First-principles data

Sr_Hf–V_O pair at the 180° domain wall lying in the (100) plane of the polar o-phase (Pca2₁) of Hf0.5Zr0.5O2, flipped tetragonal pattern, in-register polar layers, cation layers alternate along c, pair at (0, 0, 0) and (0.25, -0.25, 0.25) of nonpolar parent cell, total charge 0, O site CN 3, DW area 51 Å²/pair; PBEsol on r²SCAN+rVV10 geometries (remark: not checked against measurements; the wall slides freely from some places); binding energy to the wall (positive if they attract): 1.156 eV
In-for-Zn substitution at the (21-30) 180° domain wall of wurtzite-structure ZnO, IDB*-type boundary kinked every 2½ cells, advancing by displacement of its kinks, defect in the +1 charge state, 89 Å² of wall per defect; r²SCAN on r²SCAN+rVV10 geometries (remark: not checked against measurements; uncorrected for its images' field, which can attract the wall); binding energy to the wall (positive if they attract): 0.029 eV; size of its energy difference between the two domains: 0.000 eV
vacancy of O at the head-to-tail 90° domain wall on (011) in polar orthorhombic (Pca21) Hf0.5Zr0.5O2, a twin that exchanges b and c, by the operation (a,c,b), cations ordered in planes that alternate along a, charge 0, defect at (0.25, 0.75, 0.75) of the non-polar parent's cell, 3-fold O site, one defect per 75 Å² of wall; PBEsol on r²SCAN+rVV10 geometries (remark: not checked against measurements; the wall slides freely from some places); binding energy to the wall (positive if they attract): 0.251 eV